{"compound": "AuGaSeTe", "space_group": "P3m1", "method": "PBE+D3(BJ)", "E_form [eV/atom]": 0.0}
{"compound": "MnAl2Pb3", "space_group": "R-3c", "method": "PBE", "E_form [eV/atom]": 0.4}
{"compound": "Li6CoMnN4", "space_group": "I222", "method": "PBEsol", "remark": "doubtful", "E_form [eV/atom]": -0.5}
{"compound": "Y3ScIn4Ga4N12", "space_group": "P3m1", "method": "PBEsol", "E_form [eV/atom]": -0.6}
{"compound": "NaAu3S2", "space_group": "C2/m", "method": "PET-MAD-S 1.6 (machine-learned potential)", "E_form [eV/atom]": -0.3}
{"compound": "ordered Mg0.25Cd0.75O", "space_group": "P-43m", "method": "vdW-DF2", "remark": "doubtful: it includes the strain energy of another functional's geometry", "E_form [eV/atom]": -1.7}
{"compound": "ZrSeTe", "space_group": "P-6m2", "method": "MS2", "remark": "doubtful: it includes the strain energy of another functional's geometry", "E_form [eV/atom]": -1.0}
{"compound": "ZnRuP2", "space_group": "R3m", "method": "PBEsol", "E_form [eV/atom]": 0.0}
{"compound": "CSi9", "space_group": "Imm2", "method": "PET-OMAD-S (machine-learned potential)", "E_form [eV/atom]": 0.1}
{"compound": "Ga5AlPSb5", "space_group": "Cm", "method": "PBE", "E_form [eV/atom]": -0.2}
{"compound": "Ta2Se3S", "system": "sheet", "method": "PET-MAD-S 1.6 (machine-learned potential)", "E_form [eV/atom]": -1.0}
{"compound": "hexagonal BN", "system": "initial space group P63/mmc", "method": "rev-vdW-DF2", "E_form [eV/atom]": -1.4, "observed": "formation enthalpy -60.7 kcal/mol (hexagonal, 298 K, combustion calorimetry)"}
{"compound": "SrLuNi2O5", "space_group": "Pmma", "method": "PBE+U", "E_form [eV/atom]": -2.3}
{"compound": "Fe2Si5", "space_group": "P4/mmm", "method": "PBE+D2", "remark": "doubtful: it includes the strain energy of another functional's geometry", "E_form [eV/atom]": -0.3}
{"compound": "Si3CGe2", "space_group": "Cm", "method": "PET-MAD-S 1.6 (machine-learned potential)", "E_form [eV/atom]": 0.2}
{"compound": "NbP", "space_group": "F-43m", "method": "WC", "E_form [eV/atom]": 0.0}